Calculations on a C atom (bonded to N and 2 C; C-N 1.38 Å, C-C 1.40 Å) of intact adsorbed benzotriazole on dried a-SiO2 slab with a free OH coverage of 1.4 nm⁻² and strained Si exposed at the surface (coverage 0.69 per nm²) with r²SCAN ΔSCF on r²SCAN+rVV10 geometries (remark: its lab check passed, but had no case like this; one small patch, and a learned potential made the glass; the surface is metastable, as it has a lower form) yield a C 1s core-electron binding energy (CEBE) from the adsorbate-free substrate's vacuum level on a scale anchored to one measured line of 292.69 eV.